compound & symmetry & case & theory & remark & result \\
\hline
alpha-quartz SiO$_2$ & - & F–Hf defect pair ($\mathrm{F_{i}}$–$\mathrm{Hf_{Si}}$), net magnetization 0 μB (q = +1), 1 μB (q = 0), metastable geometry for q = +1 & r2SCAN & the same atoms are lower as another defect; one charge would lose its carrier to a band; such energies were too low in their lab check & vertical emission energy if radiative (electron capture at charge +1) 3.74 eV; vertical photoionization energy (hole release from charge +1) 2.87 eV \\
anatase TiO$_2$ & - & substitutional Co on the Ti site ($\mathrm{Co_{Ti}}$), net magnetization 3 μB (q = 0), 4 μB (q = -1), metastable geometry for q = 0 & HISS & the same atoms are lower as another defect; such values missed their lab check & vertical emission energy if radiative (electron capture at charge 0) 2.25 eV; vertical photoionization energy (electron release from charge -1) 4.43 eV \\
beta-Si$_3$N$_4$ & P6$_3$/m & H–Al defect pair ($\mathrm{H_{i}}$–$\mathrm{Al_{Si}}$), total spin moment of 1 μB in the -1 charge state and 0 μB in the -2 charge state & HISS & one charge is never the lowest (negative U); it has rearranged away from the named sites; the pair isn't bound at some charges; such values missed their lab check & vertical emission energy if radiative (electron capture at charge -1) 1.10 eV; vertical photoionization energy (electron release from charge -2) 5.21 eV; vertical emission energy if radiative (hole capture at charge -2) 1.41 eV; vertical photoionization energy (hole release from charge -1) 5.53 eV \\
HfZrO$_4$ & Pc & substitutional S on the O site ($\mathrm{S_{O}}$), O site, 2 Hf + 2 Zr neighbours at a mean 2.19 Å, net moment 1 μB at charge +5 and 0 μB at charge +4, metastable form at charge +4 & HISS & it has rearranged away from the named sites; one charge is never the lowest (negative U); an unsure charge correction; a lower structure may be missing; such values missed their lab check & vertical emission energy if radiative (electron capture at charge +5) 2.54 eV \\